Simulation summary

Within DD-RSH-CAM, substitutional potassium on the barium site in BaSn2O3 (space group No. 15) is found to have a charge-state transition level (−/0) referenced to the VBM of 0.04 eV and a charge-state transition level (−/0) under the CBM of 2.07 eV. Within HSE06 hybrid DFT, a missing indium atom in chalcopyrite silver indium disulfide (space group No. 122) (remark: further charges may be stable) is found to have a charge-state transition level (3−/−) referenced to the VBM of 1.51 eV and a charge-state transition level (3−/−) under the CBM of 0.02 eV. A missing fluorine atom in BaSr3F8 (space group No. 221) was studied in r²SCAN with HSE06 band edges, where its charge-state transition level (0/+) referenced to the VBM equals 6.88 eV, its charge-state transition level (0/+) under the CBM equals 1.74 eV, its charge-state transition level (−/0) referenced to the VBM equals 8.25 eV and its charge-state transition level (−/0) under the CBM equals 0.38 eV. A missing oxygen atom in yttrium molybdate (Y2Mo3O12) (space group No. 113) (site 8f at 0.04 0.81 0.1) was studied in DD-RSH-CAM (remark: further charges may be stable), where its charge-state transition level (+/2+) referenced to the VBM equals 4.23 eV, its charge-state transition level (+/2+) under the CBM equals 2.82 eV, its charge-state transition level (0/+) referenced to the VBM equals 5.42 eV and its charge-state transition level (0/+) under the CBM equals 1.63 eV. Within DD-RSH-CAM, substitutional hafnium on the gallium site in zinc-blende gallium monoarsenide (space group No. 216) is found to have a charge-state transition level (0/+) referenced to the VBM of 1.37 eV and a charge-state transition level (0/+) under the CBM of 0.16 eV. Interstitial oxygen in Bi2OS2 (space group No. 129) was studied in r²SCAN+rVV10 with HSE06 band edges, where its charge-state transition level (0/4+) referenced to the VBM equals 0.38 eV, its charge-state transition level (0/4+) under the CBM equals 0.91 eV, its charge-state transition level (2−/0) referenced to the VBM equals 0.98 eV and its charge-state transition level (2−/0) under the CBM equals 0.31 eV. A missing lutetium atom in Na2LuMoO4(PO4) (space group No. 73) was studied in r²SCAN with HSE06 band edges (remark: further charges may be stable), where its charge-state transition level (+/2+) referenced to the VBM equals 1.04 eV, its charge-state transition level (+/2+) under the CBM equals 4.68 eV, its charge-state transition level (3−/2−) referenced to the VBM equals 3.03 eV and its charge-state transition level (3−/2−) under the CBM equals 2.68 eV. Within HSE06 hybrid DFT, interstitial hydrogen in Hg2P3Cl (space group No. 15) is found to have a charge-state transition level (−/+) referenced to the VBM of 1.56 eV and a charge-state transition level (−/+) under the CBM of 0.18 eV. Within HSE06 hybrid DFT, Al vacancy in GaAl2P3 (space group Cc) (site 4a at 0.5 0.08 0.5) (remark: further charges may be stable) is found to have a charge-state transition level (2−/−) referenced to the VBM of 1.30 eV, a charge-state transition level (2−/−) under the CBM of 0.99 eV, a charge-state transition level (3−/2−) referenced to the VBM of 1.61 eV and a charge-state transition level (3−/2−) under the CBM of 0.68 eV. Within PBE0, substitutional tin on the silicon site in alpha-quartz silicon(IV) oxide is found to have a charge-state transition level (−/0) referenced to the VBM of 6.62 eV. Substitutional nitrogen on the sulfur site in ZnInPS (space group No. 160) was studied in HSE06 hybrid DFT, where its charge-state transition level (−/0) referenced to the VBM equals 0.05 eV and its charge-state transition level (−/0) under the CBM equals 1.64 eV. Within r²SCAN with HSE06 band edges, substitutional potassium on the barium site in tribasic barium phosphate (Ba3(PO4)2) (space group No. 166) (site 6c at 0 0 0.21) (remark: further charges may be stable) is found to have a charge-state transition level (−/0) referenced to the VBM of 1.30 eV and a charge-state transition level (−/0) under the CBM of 5.70 eV. Within r²SCAN+rVV10 with HSE06 band edges, N on Te's site in Zn3TeSe2 (space group Cc) is found to have a charge-state transition level (−/0) referenced to the VBM of 0.06 eV and a charge-state transition level (−/0) under the CBM of 2.21 eV. Antisite cadmium on the selenium sublattice in MgCdSe2 (space group No. 160) (site 3a at 0 0 0.88) was studied in HSE06 hybrid DFT (remark: further charges may be stable), where its charge-state transition level (2+/3+) referenced to the VBM equals 0.03 eV, its charge-state transition level (2+/3+) under the CBM equals 2.28 eV, its charge-state transition level (0/2+) referenced to the VBM equals 1.62 eV and its charge-state transition level (0/2+) under the CBM equals 0.69 eV. Within HSE06 hybrid DFT, substitutional cerium on the lutetium site in lutetium stannate (Lu2Sn2O7) (space group No. 227) is found to have a charge-state transition level (0/+) referenced to the VBM of 2.33 eV and a charge-state transition level (0/+) under the CBM of 2.09 eV. Substitutional fluorine on the tellurium site in stannous telluride (SnTe) (space group No. 62) was studied in r²SCAN+rVV10 with HSE06 band edges, where its charge-state transition level (0/+) referenced to the VBM equals 0.46 eV and its charge-state transition level (0/+) under the CBM equals 0.00 eV.